## Ru8SiGe3 in P-6m2, hexagonal
r2SCAN results
remark: doubtful: the average over energy may be far from the value at the Fermi level itself, and can even change the other way
density of states within about 0.4 eV of the Fermi level: 0.935 states/eV per atom

## Ta7Fe6 in R-3m, spins ferromagnetic
PBE results
density of states within about 0.4 eV of the Fermi level: 1.047 states/eV per atom
spin polarisation near the Fermi level: -9.68 %
largest spin moment on one atom: 1.369 μB

## Co4NiSi10 in C2/m
PBE results
density of states within about 0.4 eV of the Fermi level: 0.289 states/eV per atom

## rock-salt ZnTe in Fm-3m
LDA results
density of states within about 0.4 eV of the Fermi level: 0.447 states/eV per atom

## sodium lithium manganese sulfide NaLiMn4S8 in F-43m, cubic, at 15 GPa
PBEsol results
density of states within about 0.4 eV of the Fermi level: 0.427 states/eV per atom
spin polarisation near the Fermi level: -82.90 %
largest spin moment on one atom: 2.371 μB

## Sn7Ge3Si6 in Pm, monoclinic
r2SCAN+SOC results
density of states within about 0.4 eV of the Fermi level: 0.130 states/eV per atom

## WReS4 in Pm
PBE+D3(BJ) results
density of states within about 0.4 eV of the Fermi level: 0.300 states/eV per atom

## TiTa3Co8 intermetallic in P3m1, trigonal, +1.5% uniaxial strain along [0001]
LDA results
density of states within about 0.4 eV of the Fermi level: 1.402 states/eV per atom
energy relative to the unstrained cell: 2.823 meV/atom
uniaxial stress, positive in tension: 5.427 GPa

## Zr2WSiO8 in R3m, rhombohedral, +2.25% uniaxial strain along [0001]
r2SCAN results
remark: doubtful: the average over energy may be far from the value at the Fermi level itself, and can even change the other way
density of states within about 0.4 eV of the Fermi level: 0.337 states/eV per atom

## PdCu7In4 in P-3m1, +0.5% uniaxial strain along [11-20]
PBEsol results
density of states within about 0.4 eV of the Fermi level: 0.232 states/eV per atom
energy relative to the unstrained cell: 0.028 meV/atom
uniaxial stress, positive in tension: 0.220 GPa

## SbBP2 in P3m1, trigonal, at 3 GPa
rev-vdW-DF2 results
density of states within about 0.4 eV of the Fermi level: 0.290 states/eV per atom

## TlTe in I4/mcm, -2% biaxial strain in the (100) plane
r2SCAN results
remark: doubtful
density of states within about 0.4 eV of the Fermi level: 0.194 states/eV per atom

## ScNbFe4 intermetallic in P-6m2, hexagonal, at 2.5 GPa
revPBE results
density of states within about 0.4 eV of the Fermi level: 1.002 states/eV per atom
spin polarisation near the Fermi level: -2.54 %
largest spin moment on one atom: 1.791 μB

## hafnium zirconium niobium oxide HfZr2NbO8 in Pmm2, orthorhombic, +1.6% uniaxial strain along [001]
PBE results
remark: doubtful
density of states within about 0.4 eV of the Fermi level: 0.262 states/eV per atom

## α-ZrSi in Pnma, orthorhombic
PBEsol results
density of states within about 0.4 eV of the Fermi level: 0.310 states/eV per atom

## V2TaNbO8 in Immm
PBE results
density of states within about 0.4 eV of the Fermi level: 0.512 states/eV per atom
spin polarisation near the Fermi level: 87.72 %
largest spin moment on one atom: 1.678 μB

## Mo2CuNiAl8 intermetallic in P4/mmm, tetragonal, -3.6% biaxial strain in the (100) plane
PBEsol results
density of states within about 0.4 eV of the Fermi level: 0.214 states/eV per atom
energy relative to the unstrained cell: 30.62 meV/atom
mean in-plane stress, positive in tension: -8.024 GPa

## hafnium tantalum carbide HfTaC2 in P2/m, monoclinic, P2/m order
r2SCAN results
density of states within about 0.4 eV of the Fermi level: 0.238 states/eV per atom
energy relative to the Pm order: -2.825 meV/atom

## Ag11CuSn4 intermetallic in Pm, monoclinic, -1% biaxial strain in the (001) plane
PBE results
remark: doubtful: the k-mesh, or the interpolation on it, may be too coarse
density of states within about 0.4 eV of the Fermi level: 0.264 states/eV per atom

## ruthenium niobium oxide RuNbO4 in P2_1/c, monoclinic
PBE results
density of states within about 0.4 eV of the Fermi level: 0.290 states/eV per atom
energy relative to the Cmmm structure: -50.46 meV/atom

## AuAg9InSn in Pm
r2SCAN results
density of states within about 0.4 eV of the Fermi level: 0.279 states/eV per atom

## delta-MoN in P6_3mc, hexagonal, -1% uniaxial strain along [0001]
PBE results
density of states within about 0.4 eV of the Fermi level: 0.398 states/eV per atom
energy relative to the unstrained cell: 2.056 meV/atom
uniaxial stress, positive in tension: -5.956 GPa

## Cd3Pr intermetallic in R-3m, rhombohedral, +2% biaxial strain in the (0001) plane
PBE results
density of states within about 0.4 eV of the Fermi level: 1.662 states/eV per atom
largest spin moment on one atom: 2.157 μB

## Al7Ge2Si7 in P3m1, on the lattice of Sn7Ge2Si7
LDA results
density of states within about 0.4 eV of the Fermi level: 0.518 states/eV per atom